First-principles data

Ru (space group P63/mmc), cleavage through a sheet of Hf on Ru sites in the (0001) plane, 3.95 Hf per nm² or 1 per 4 primitive cells of the plane, neutral cell, cut between atomic planes 2.13 Å apart by r2SCAN+rVV10 on r2SCAN geometries (remark: not checked against measurements) -> change in the work of rigid separation from the pure host value, per hafnium atom -0.56 eV, maximum traction under rigid separation (estimated at the r2SCAN peak-traction opening) 38.8 GPa, relative change in maximum cleavage stress with respect to the pristine crystal, estimated at the separation where the r²SCAN traction peaks -7.5 %